At the r²SCAN level, an O atom (bonded to 2 In and 1 Ga; 3.98 Å from the defect) at interstitial H (charge -1; as H on metal; nearest metals In at 1.7 Å, Zn at 3.0 Å, Ga at 3.2 Å, Zn at 3.4 Å and Zn at 3.5 Å) in a-InGaZnO4 obtained at a quenching rate of 270 K ps⁻¹ (remark: such values missed their lab check; a learned potential made the glass; usually not the lowest form at this charge) shows a ¹⁷O quadrupolar coupling constant C_Q of 6.00 MHz and an EFG asymmetry parameter η of 0.31.
According to HSE06 on r2SCAN geometries, an O atom (bonded to 3 In; 3.02 Å from the defect) at an O vacancy holding one H (charge +1; as H on metal; the missing O was bonded to 3 In and 1 Zn; nearest metals Zn at 1.9 Å, In at 2.1 Å, In at 2.2 Å, In at 2.4 Å and In at 3.6 Å) in a-InGaZnO (In:Ga:Zn = 4:1:1) (remark: such values missed their lab check; a learned potential made the glass) has a ¹⁷O quadrupolar coupling constant C_Q of 2.29 MHz.
At the r²SCAN level, an O atom (bonded to 2 Ga and 1 Zn; 3.53 Å from the defect) at an O vacancy (charge +2; the missing O was bonded to 1 In and 2 Ga; nearest metals In at 2.2 Å, Ga at 3.0 Å, Ga at 3.0 Å, Zn at 3.1 Å and Ga at 3.4 Å) in amorphous In-Ga-Zn oxide (In:Ga:Zn = 1:1:2) (remark: such values missed their lab check; a learned potential made the glass) shows a ¹⁷O quadrupolar coupling constant C_Q of 4.62 MHz and an EFG asymmetry parameter η of 0.04.
According to r2SCAN with semicore states, an O atom (bonded to 5 Zn at 1.98 to 2.38 Å) in amorphous In-Zn-O with In:Zn = 1:5 (quenched structure 1, no defects) (remark: such values missed their lab check; a learned potential made the glass) has a ¹⁷O quadrupolar coupling constant C_Q of -1.96 MHz.